Computed values

the second transition state in the aqueous cleavage of the Si-C bond of SiF3-CH3 (a cluster model of a low-k organosilicate) by HF (1 further explicit water, etchant at 1 mol/L, associative path; at this point: Si-O forms, Si-C breaks and H transfer) was studied in B3LYP-D4/C-PCM, where its distance between the central Si and the leaving C equals 2.008 Å, its imag. freq. (abs. value) equals 1174 cm^-1, its Si-O distance (forming bond) equals 3.040 Å and its attack angle relative to the bond to the leaving group equals 58 °.
gaseous Si(iBu)F3⁻ (doublet, anion of: trifluoro(isobutyl)silane) was studied in ωB97X-D3(BJ) (remark: the ion is at best metastable), where its silicon–carbon distance (centre to ligand) equals 1.911 Å, its shortest centre–ligand Si–F bond distance equals 1.656 Å, its largest Si–F separation between centre and ligand equals 1.708 Å, its smallest angle subtended at silicon by its carbon and fluorine neighbours equals 94 °, its largest angle subtended at Si by C and F equals 106 ° and its smallest angle subtended at silicon by two bonded fluorine atoms equals 93 °.
the first transition state in the aqueous cleavage of the Si-C bond of Si(OH)3-CH2Cl (a cluster model of a low-k film, as made or after a plasma) by HF (3 further explicit waters, etchant at 1 mol/L, associative path; at this point: Si-F forms and 2 H transfers) was studied in B3LYP-D4/C-PCM, where its distance between the central Si and the leaving C equals 1.903 Å, its imag. freq. (abs. value) equals 454 cm^-1, its Si-F distance (forming bond) equals 1.936 Å and its attack angle relative to the bond to the leaving group equals 82 °.
Within B3LYP-D4/C-PCM, Si(NH2)3–CH2SiH3 in an aqueous environment (before reaction begins at the bond denoted by the dash) is found to have a distance between the central Si and the leaving C of 1.873 Å.
the first intermediate in the aqueous cleavage of the Si-C bond of SiF-CH2 at a corner of the cage Si4(CH2)6, whose other corners bear H (a cluster model of SiC) by water (3 further explicit waters, in pure water, associative path; at this point: adduct) was studied in B3LYP-D4/C-PCM, where its distance between the central Si and the leaving C equals 1.954 Å, its length of the new Si-O bond equals 1.822 Å and its ∠(new bond, bond to LG) equals 88 °.
Within B3LYP-D4/C-PCM, the third intermediate in the aqueous cleavage of the Si-C bond of Si(OH)3-CH2SiH3 (a cluster model of SiC or SiCO) by H3PO4 (3 further explicit waters, etchant at 1 mol/L, dissociative path; at this point: with the bond broken and nothing in its place) is found to have a distance between the central Si and the leaving C of 4.034 Å.
Within ωB97X-D3(BJ), the gas-phase insertion Si(CH3)3(N(CH3)2) + SiCl2 → CH3N(CH3)Si(CH3)2SiCl2CH3 is found to have a length of the first reactant's silicon–carbon bond undergoing reaction of 1.87 Å, a Mayer bond order in reactant 1 of the Si–C bond involved in the reaction of 1.13 and a Si partial charge in the first reactant (Hirshfeld scheme) of 0.41 e.
Within B3LYP-D4/C-PCM, the first transition state in the aqueous cleavage of the Si-C bond of SiF-CH2 at a corner of the cage Si4(CH2)6, whose other corners bear H (a cluster model of SiC) by HF2⁻ (3 further explicit waters, etchant at 1 mol/L, associative path; at this point: Si-F forms) is found to have a distance between the central Si and the leaving C of 1.932 Å, an imag. freq. (abs. value) of 131 cm^-1, a Si-F distance (forming bond) of 2.145 Å and an attack angle relative to the bond to the leaving group of 172 °.
Within B3LYP-D4/C-PCM, the second transition state in the aqueous cleavage of the Si-C bond of Si(OH)2F-CH3 (a cluster model of a low-k organosilicate) by acid hydrolysis with H3O⁺ (3 further explicit waters, etchant at 1 mol/L, associative path; at this point: Si-C breaks and 2 H transfers) is found to have a distance between the central Si and the leaving C of 2.037 Å and an imag. freq. (abs. value) of 1178 cm^-1.
the transition state of the gas-phase ligand exchange Ni(CH2CHCH2)2 + SiH2Cl2 → Ni(CH2CHCH2)Cl + SiH2ClCH2CHCH2 (singlet path) was studied in ωB97X-D3(BJ), where its Si-C distance (forming bond) equals 2.51 Å and its Mayer bond order (MBO) of the Si–C bond being formed equals 0.29.
Within ωB97X-D3(BJ), the transition state of the gas-phase silylation Si(CH3)3(N(CH3)2) + SiH4 → CH3N(CH3)Si(CH3)2SiH3 + CH4 (reaction path with spin multiplicity 1) is found to have a r(Si–C) for the bond being broken of 2.23 Å, a Si-C Mayer bond order (breaking bond) of 0.50, a r(H–Si) for the bond being broken of 2.06 Å, a H-Si Mayer bond order (breaking bond) of 0.32, an incipient Si–Si bond length of 2.88 Å and a Mayer bond order of the forming Si-Si bond of 0.42.
gaseous SiMe2(OH)⁺ (singlet, cation of: hydroxodimethylsilicon) was studied in ωB97X-D3(BJ), where its silicon–carbon distance (centre to ligand) equals 1.821 Å, its Si–O distance equals 1.585 Å, its angle C-Si-C equals 125 °, its smallest angle subtended at silicon by its carbon and oxygen neighbours equals 115 ° and its largest angle subtended at Si by C and O equals 120 °.
the second transition state in the aqueous cleavage of the Si-C bond of SiF-CH2 at a corner of the cage Si4(CH2)6, whose other corners bear H (a cluster model of SiC) by OH⁻ (3 further explicit waters, etchant at 1 mol/L, associative path; at this point: Si-C breaks and H transfer) was studied in B3LYP-D4/C-PCM, where its distance between the central Si and the leaving C equals 2.829 Å and its imag. freq. (abs. value) equals 276 cm^-1.